Calculated properties

Formula	Space group	Method	Result
KN15Si6Ta6	P-62m, hexagonal	DFT-r2SCAN	crystallographic density D_x 7.45 g/cm³; energy above the convex hull of competing phases 27 meV/atom; cohesive energy E_c 6.56 eV/atom; density of states at the Fermi level 0.19 per eV per atom
Rh-Au-In compound RhAuIn3	P3m1, trigonal	DFT-r2SCAN	crystallographic density D_x 10.47 g/cm³; energy above the convex hull of competing phases 10 meV/atom; cohesive energy E_c 3.60 eV/atom; density of states at the Fermi level 0.24 per eV per atom
silver tantalum sulfide AgTa3S6	P321, trigonal	r²SCAN+rVV10	crystallographic density D_x 6.85 g/cm³; energy above the convex hull of competing phases 17 meV/atom; cohesive energy E_c 5.75 eV/atom; density of states at the Fermi level 0.43 per eV per atom
lithium protactinium oxide LiPa3O8	P-62c, hexagonal	DFT-r2SCAN	crystallographic density D_x 7.70 g/cm³; cohesive energy E_c 7.27 eV/atom
titanium tin oxide TiSn6O8	F-43m, cubic	r²SCAN+rVV10	crystallographic density D_x 5.00 g/cm³; energy above the convex hull of competing phases 96 meV/atom; cohesive energy E_c 4.99 eV/atom
Sc-Mn-Al compound Sc2MnAl3	R-3m, rhombohedral	DFT-r2SCAN	crystallographic density D_x 3.53 g/cm³; energy above the convex hull of competing phases -27 meV/atom; cohesive energy E_c 4.18 eV/atom; density of states at the Fermi level 0.58 per eV per atom
mercury scandium sulfide HgSc2S4	Fd-3m, cubic	r²SCAN+rVV10	crystallographic density D_x 4.48 g/cm³; energy above the convex hull of competing phases -6 meV/atom; cohesive energy E_c 4.72 eV/atom
actinium titanium oxide Ac4Ti3O12	I4/mmm, tetragonal	DFT-r2SCAN	crystallographic density D_x 7.91 g/cm³; energy above the convex hull of competing phases 24 meV/atom; cohesive energy E_c 6.90 eV/atom